Crystal, Space group, Case, Method, Remark, Result
SrPb₃Ti₄O₁₂, Amm2, -, HSE06, doubtful: it relaxed to a cell whose proportions differ from the given one's by over 8%, theoretical width of the largest electronic gap close to EF 3.506 eV; theoretical gap between the highest occupied and lowest unoccupied levels 3.506 eV
Cr₂CoGe, F4̄3m, "(110) slab, 4.0 Å film", PBEsol, doubtful: the result may have an error that comes from the set-up or the analysis, spin polarisation near the Fermi level -30.91 %
Ni₅Cu, P4/mmm, -, r²SCAN, -, average volume per atom 11 Å3/atom
BaMg₂AgGa, I4mm, "Sr on the Ba site (SrBa), 1 in 5", HSE06, -, substitution energy E_sub 0.1 eV
CaHSBr, P63mc, -, PET-OMAD-S (machine-learned potential), -, enthalpy of formation -1.4 eV per atom
TiCoNiZn, F4̄3m, "(110) slab, 10.2 Å film", r²SCAN, -, N(E) within ~0.2 eV of EF 0.655 states/eV per atom
MgBeSi₂As₄, I4̄, "In on the Si site (InSi) (site 2 of 2), 1 in 10", PBEsol, -, substitution energy E_sub 0.4 eV
Ca2Au3InGa4, P-4m2, "neutral Ca interstitial, 30-atom cell", BEEF-vdW, -, N(E) within ~0.4 eV of EF 0.394 states/eV per atom
Ba₃Pd₄Zn₄, I4̄3m, "(001) slab, 7.9 Å film", r²SCAN, -, workfunction 3.7 eV
Ni₂InGa₂, P3̄m1, "(0001) slab, 9.7 Å film", r2SCAN+rVV10, -, N(E) within ~0.2 eV of EF 0.324 states/eV per atom
SrHN, Cmcm, "(001) surface, 16.3 Å film", optB88-vdW, -, IP 2.9 eV
ordered MoSe₀.₅Te₁.₅, Cm, "2D sheet, 1 layer", r2SCAN+rVV10, -, mean nearest-neighbour distance 2.625 Å; vertical height h between the lowest and highest atoms 3.668 Å; length of lattice vector a 3.478 Å; unit cell dimension b 6.020 Å